Q: What does r2SCAN meta-GGA give for Sn<sub>2</sub>SiGeO<sub>8</sub> [No. 47] (uniaxial [100] strain of +0.5%)?
A: The computed band gap E<sub>g</sub> is 1.82 eV.

Q: What does PBE0@PBE give for Ga<sub>2</sub>O<sub>3</sub> [No. 148]?
A: The computed band gap E<sub>g</sub> is 5.15 eV.
Experiment gives Ga2O3 (β) a band gap of 4.6 eV (bulk sample, REELS).